| formula | symmetry | case | theory | lowest optical phonon at the zone centre (negative if imaginary) [cm⁻¹] |
|---|---|---|---|---|
| GeHgSe2 | R3m | - | DFT (LDA) | 39.08 |
| tetragonal CaCu2In | P4/mmm | - | GAM | 63.84 |
| monoclinic In2GaAlP4 | Pm | -1% uniaxial strain parallel to [010] | GFN1-xTB (tight binding) | 44.03 |
| tetragonal Ti3Pt2Ga | P4/mmm | - | DFT (r2SCAN) | 67.16 |
| Zn4SSe2Te | I-42m | - | Stillinger-Weber (force field) | 110.2 |
| rhombohedral AlZn3GaSe6 | R3m | - | r2SCAN+D3(BJ) | 28.43 |
| cubic MgZrAuZn | F-43m | - | PBEsol+SOC | 102.3 |
| ZnGa2GeN4 | Pm | on the lattice of ZnAl2GeN4 | DFT (PBEsol) | 119.6 |